First-principles data

| compound | functional | remark | result |
|---|---|---|---|
| KCl(100) (Fm-3m)/Ca4Al6O13(100) (I-43m) stack | r²SCAN+rVV10 | - | work of separation W_sep 0.626 J m-2; minimum interfacial distance 2.40 Å; potential step due to the interface dipole -0.255 eV |
| RuAl(100) (Pm-3m)/PbSe(100) (Fm-3m) stack, coincidence cell 2 | r²SCAN+rVV10 | this method failed a lab check: work of separation | work of separation W_sep 3.04 J m-2 |
| Cu2WS4(001) (I-42m)/Ta3N5(110) (Cmcm) heterojunction | r²SCAN+rVV10 with HSE06 band edges | - | band offset VBM(Cu2WS4) − VBM(Ta3N5) -0.654 eV; band offset CBM(Cu2WS4) − CBM(Ta3N5) -0.587 eV |
| I4/mcm Zr2Ni(211) on Fm-3m MgO(100) | r²SCAN+rVV10 | this method failed a lab check: work of separation | work of separation W_sep 1.27 J m-2 |
| 2D heterostructure antimonene/BiTeBr | HSE06 with r²SCAN's spin-orbit shift | unreliable, as it has next to no gap | theoretical band gap Eg of BiTeBr 1.41 eV; theoretical band gap Eg of antimonene 1.47 eV |
| 2D heterostructure HfSSe/ZrSSe | HSE06 with r²SCAN's spin-orbit shift | - | theoretical band gap Eg of ZrSSe 1.38 eV; theoretical band gap Eg of HfSSe 1.41 eV |
| Ca3VN3(001) (Cmcm)/ZnSe(110) (F-43m) heterojunction | r²SCAN+rVV10 with HSE06 band edges | - | band offset VBM(Ca3VN3) − VBM(ZnSe) 0.780 eV; band offset CBM(Ca3VN3) − CBM(ZnSe) 0.346 eV |
| IrO2(101) (P42/mnm)/PtTe2(0001) (P-3m1) stack | r²SCAN+rVV10 | - | work of separation W_sep 0.900 J m-2; minimum interfacial distance 2.28 Å; contact potential across the interface 0.841 eV |
| SrS(100) (Fm-3m)/LuVO4(110) (I41/amd) heterojunction | r²SCAN+rVV10 with HSE06 band edges | - | band offset VBM(SrS) − VBM(LuVO4) 3.13 eV; band offset CBM(SrS) − CBM(LuVO4) 2.13 eV |
| Cu2SnTe3(010) (Imm2)/PrOBr(001) (P4/nmm) stack | r²SCAN+rVV10 | this method failed a lab check: work of separation | work of separation W_sep 0.168 J m-2 |
| NaO(10-10) (P-62m)/InNbO4(110) (P2/c) stack, coincidence cell 2 | r²SCAN+rVV10 | - | work of separation W_sep 1.58 J m-2; minimum interfacial distance 2.11 Å; potential step due to the interface dipole -0.992 eV |
| Sr2ZnN2(001) (I4/mmm)/BaSnO3(100) (Pm-3m) stack | r²SCAN+rVV10 | - | work of separation W_sep 1.33 J m-2; minimum interfacial distance 2.21 Å; potential step due to the interface dipole -2.36 eV |
| Fm-3m Pt(111) on P63/mmc Ti2AlC(0001) | r²SCAN+rVV10 | - | work of separation W_sep 6.25 J m-2; minimum interfacial distance 2.47 Å; contact potential across the interface 0.918 eV |
| MoSi2 on BAs(110) | r²SCAN | - | specific interface energy γi 2.01 J m-2 |
| InAs(100) with a WSi2 overlayer | r²SCAN | - | specific interface energy γi 2.16 J m-2 |
| I-42d CuPN2(100) on R-3m KNdTe2(0001) | r²SCAN+rVV10 | - | work of separation W_sep 0.434 J m-2; minimum interfacial distance 2.58 Å; potential step due to the interface dipole 3.19 eV |
| MoS2(0001) (P63/mmc)/Bi2OS2(001) (P4/nmm) heterojunction | r²SCAN+rVV10 with HSE06 band edges | - | band offset VBM(MoS2) − VBM(Bi2OS2) -0.110 eV; band offset CBM(MoS2) − CBM(Bi2OS2) 0.396 eV |
| TiO2(112) (I41/amd)/SrTiN2(001) (P4/nmm) heterojunction | r²SCAN+rVV10 with HSE06 band edges | - | band offset VBM(TiO2) − VBM(SrTiN2) -3.12 eV; band offset CBM(TiO2) − CBM(SrTiN2) -1.44 eV |
| ZnPdF6(0001) (R-3)/InF3(0001) (R-3c) heterojunction | r²SCAN+rVV10 with HSE06 band edges | - | band offset VBM(ZnPdF6) − VBM(InF3) 0.480 eV; band offset CBM(ZnPdF6) − CBM(InF3) -2.06 eV |
| SiGe(110) with a CoSi2 overlayer | r²SCAN with HSE06 band edges | - | electron Schottky barrier 0.724 eV; hole Schottky barrier 0.310 eV |
| Ba2Nb5O9(001) (P4/mmm)/Zr2Ni(101) (I4/mcm) stack | r²SCAN+rVV10 | - | work of separation W_sep 2.54 J m-2; minimum interfacial distance 1.99 Å; contact potential across the interface -0.365 eV |
| film of TiAl3(001) (I4/mmm) on CdS(110) (F-43m), coincidence cell 2 | r²SCAN+rVV10 with HSE06 band edges | this method failed a lab check: a barrier's change between two metals on one substrate | electron Schottky barrier -0.0535 eV; hole Schottky barrier 2.16 eV |
| Fddd TiSi2(001) on Fm-3m LaH2(111) | r²SCAN+rVV10 | - | work of separation W_sep 1.88 J m-2; minimum interfacial distance 1.94 Å; contact potential across the interface 1.23 eV |
| MoTe2(0001) (P63/mmc)/4H SiC(0001)A stack | r²SCAN+rVV10 | - | minimum interfacial distance 2.86 Å |